* ordered Sn0.25Ge0.25Si0.5O2 (C2/m): HSE06 calculated E_gap 4.64 eV
* Ag2O3 (Fdd2), -1.5% uniaxial strain parallel to [001]: HSE06 softest optical mode frequency at q = 0 (negative if unstable) 115.9 1/cm
* Ga2Al2N3As (Cmm2), in the Ga2Al2N3P lattice: r2SCAN average nearest-neighbor distance ⟨dNN⟩ 1.991 Å, average distance from the As site to its 4 nearest neighbors 2.242 Å
* AgCN (R3m): revM06 calculated minimum direct energy gap 6.995 eV